Calculated properties

Compound, Space group, Case, expt., Method, Remark, Result
gallium arsenide, -, "(As_{Ga}–H_{i}) defect complex, charge +1, C3v symmetry, local vibrational mode: the 2nd highest of 2, a bend or wag of H across its bond to As, 2-fold degenerate", -, r²SCAN, -, fraction of the mode's kinetic energy localized on the defect's H atom 0.99
α-Ga2O3 (R-3c) doped with Zr on 6.25% of the Ga sites (2.6×10²¹ cm⁻³), -, "periodic array of neutral dopants, at the undoped r2SCAN lattice, no spin-orbit coupling", -, TASK on r²SCAN geometries, "not checked against measurements; dopant states pin the Fermi level, so the carrier count is an estimate", penetration of the Fermi level into the rigid conduction band of the undoped host filled with as many electrons 1.563 eV; N(EF) of the undoped host with rigid bands filled to the same electron concentration 2.7e+21 per eV per cm³
hexagonal tantalum nitride, "P-6m2, no. 187", "freestanding (0001) thin film (t = 1.3 nm), 9 atomic layers, both faces Ta-terminated, with 6.7 Cl atoms/nm² adsorbed in an ordered layer on the top face, 300 K, current along [1-100]", -, r²SCAN, not checked against measurements; a slightly lower magnetic state may exist; the adsorbed atoms are so close that they probably repel and overlap, width-normalized ballistic conductance at ΔEF = -0.2 eV 7.19 G₀/nm; width-normalized ballistic conductance at ΔEF = -0.1 eV 6.08 G₀/nm; width-normalized ballistic conductance at ΔEF = +0.1 eV 3.78 G₀/nm; width-normalized ballistic conductance at ΔEF = +0.2 eV 3.22 G₀/nm
extra F atom at an interstitial site near the amorphous Al2O3/amorphous InGaZn4O7 interface, -, "0.3 Å into the amorphous Al2O3 from interface 1, bonded to 2 Al at charge +3, bonded to 1 Al + 1 Zn at charge -1, Fermi level at the VBM of amorphous InGaZn4O7, against F2 molecules", -, HSE, one site in one model; includes a wider rearrangement of the stack; the defect moves or rebonds away from this site; not converged with the cell's size; its depth differs with its charge; not checked against measurements, defect formation energy in charge state +3 -3.12 eV
monoclinic HfO2, P21/c, "S on O's site next to Sr on Hf's site, charge 0, on the O site with 3 Hf at 2.04 to 2.14 Å, atom: O with 2 Hf at 1.99 to 2.02 Å and 1 Sr at 2.48 Å, 2.5 Å from the defect", -, HSE06 ΔSCF on r²SCAN geometries, such values missed their lab check, O 1s core-level shift relative to the same site in the perfect crystal -0.76 eV; O 1s core-level binding energy shift relative to the average over O sites in the perfect crystal -1.02 eV
monoclinic zirconia, -, "(Ge_{Zr}–Sr_{Zr}) defect complex, charge -1, spin 1/2, about C1 symmetry, nucleus: O with 1 Ge at 1.85 Å, 1 O at 2.12 Å, 1 Zr at 2.17 Å and 1 Sr at 2.54 Å, 2.12 Å from the atom with the most spin", -, HSE, this charge is never the stable one, net p-electron spin within the atom's projector augmented-wave sphere 0.410 electrons
reaction Ti(N(CH3)2)2Cl2* → Ti(N(CH3)2)Cl2* + N(CH3)2* on Al-terminated γ-TiAl(110) precovered with 5.8 C2H5 per nm², -, 1.37 nm² cell, -, harmonic transition-state theory on optB88-vdW//rev-vdW-DF2, "the same calculation in rev-vdW-DF2 missed its lab check on clean surfaces' barriers; the surface itself rearranges; the layer rearranges into a higher form than its reference, and a lower one may exist; may include a further rebuilding of the surface; only an estimate, as no saddle converged; may be too fast, as any rise to the separated fragments isn't counted", "log10(kf/s⁻¹) at 200 °C -23.5; log10(kf/s⁻¹) at 300 °C -17.5; log10(kf/s⁻¹) at 400 °C -13.3; base-10 logarithm of the reaction probability per incident gas molecule at 300 °C, if not blocked by the layer -28.4"
cadmium telluride, -, Bi_{Te} defect, "CdTe (F-43m): defect level above the valence band 0.3 eV (single crystal, for Bi, acceptor, presumed Te site)", DD-RSH-CAM, "spin-orbit coupling matters here, and is left out; this method missed its lab check", ε(1+/0) − Ev 0.31 eV; Ec − ε(1+/0) 1.66 eV; ε(0/1-) − Ev 0.78 eV; Ec − ε(0/1-) 1.18 eV
single H substituting for one O in amorphous In–Sn oxide of composition In:Sn = 9:1, -, -, -, HISS, "a learned potential made the glass; not checked against measurements; some of its traps are shallow in r2SCAN, and may ionise in a larger cell; leaves out sites that trap nothing; at some sites another trap is over 1 eV lower", "transition energy E(+1/-1), standard deviation over sites 0.48 eV; standard deviation over sites of the transition level ε(+1/-1), including any exothermic hop at each charge 0.52 eV"
clean Ni(111), -, "N atom (in C6H18N3Ti; bonded to 2 C and Ti; one of 2 alike) of the adsorbed product of the step Ti(NMe2)4 → Ti(NMe2)3* + NMe2*, coverage 1.20 per nm²", -, PBEsol ΔSCF on r²SCAN+rVV10 geometries, "its lab check passed, but had no case like this; the product may have lower forms; the hole is probably overscreened in this small cell", "N 1s binding energy (referenced to the Fermi level, calibrated to one measured line) 397.96 eV"
a-In–Ga–Zn–O with cation ratio In:Ga:Zn = 1:4:1, -, "Ga atom (bonded to 4 O at 1.82 to 1.88 Å) (the highest in coupling of 3 such), defect-free, quenched sample 4", -, HSE06 on r²SCAN geometries, such values missed their lab check; a learned potential made the glass, C_Q (e²qQ/h) of ⁷¹Ga 18.5 MHz
hexagonal boron nitride, -, "(Mg_{B}–O_{N}) defect complex, at the measured lattice, charge +1, spin 1/2, about Cs symmetry, nucleus: O with 2 B at 1.41 Å and 1 Mg at 1.95 Å, part of the defect, 2.78 Å from the atom with the most spin", -, r²SCAN on HSE06 geometries, in a test radical the isotropic part was over 25% off the all-electron value, Fermi contact hyperfine coupling a_iso of ¹⁷O 4.00 MHz; anisotropic part b of the ¹⁷O hyperfine interaction (A∥ = a_iso + 2b) 0.28 MHz
HfO2 on Si(001), -, O atom (bonded to 1 Si at 1.63 Å and 1 Hf at 1.98 Å with an angle of 148°; 3.2 Å from the defect's centre; 0.9 Å into the amorphous HfO2 from the interface) at a Si dangling bond (backed by three Si) (charge -1; 0.3 Å into the Si from the interface) in a stack, -, r²SCAN ΔSCF on HSE06 geometries, atoms' shifts narrowly missed their lab check; one small model of the interface, "EB(O 1s, with defect) − EB(O 1s, same atom without defect) -0.34 eV"
cubic cobalt disilicide, "Fm-3m, no. 225", "randomly distributed substitutional Zn on Co sites, 2.9 per 100 lattice sites, or 9% of the Co sites, atoms at rest, averaged over directions", -, LDA + Kubo-Greenwood on PBEsol geometries, the extrapolation to zero broadening is over 20% unsure, residual resistivity ρ0 7.8 uOhm cm; residual electrical resistivity normalized by defect concentration 2.7 μΩ cm per % of sites
diffusion of the pair of substitutional Cl and a vacancy on Rh sites along the Σ3 (112)[1-10] symmetric tilt grain boundary in CsCl-type RhAl, -, -, -, r²SCAN, not checked against measurements, migration energy barrier in the [1-10] direction 4.32 eV
wurtzite zinc(II) oxide, "P63mc, no. 186", "Zn-site Tc, total spin moment of 2 μB in the +3 charge state and 1 μB in the +2 charge state", -, DD-r²SCAN, the spin is unsure, mass-weighted atomic displacement between the relaxed +3 and +2 charge states 2.07 amu^½ Å; maximum atomic displacement between charge states +3 and +2 0.09 angstrom